First-principles data

Crystal & Space group & Case & Theory & Remark & Result \\
\hline
Ag$_2$InF$_5$ & Cmcm, orthorhombic & p-type conduction & HSE06+SOC & - & 300 K Seebeck coefficient when doped to 1e+18 carriers per cubic centimeter 734 uV/K; 300 K Seebeck coefficient when doped to 1e+19 carriers per cubic centimeter 535 uV/K; 300 K Seebeck coefficient when doped to 1e+20 carriers per cubic centimeter 337 uV/K; 300 K Seebeck coefficient when doped to 1e+21 carriers per cubic centimeter 138 uV/K \\
Al$_2$BiSb & I$\bar{4}$2d, tetragonal & electron carriers & r2SCAN+SOC & The undoped crystal's own electrons and holes change the coefficient by 10 μV/K or more up to 10¹⁸ per cm³ at 900 K, and the second set's often at heavier doping and lower temperature too. Those values hang on the gap, and on giving electrons and holes the same relaxation time. r2SCAN usually makes a gap too narrow. HSE06 gives these bands a gap of 0.86 eV & peak relaxation-time-normalized power factor at 300 K with S at least 100 μV K⁻¹ in absolute value 22 ×10¹⁰ W/(m K² s) \\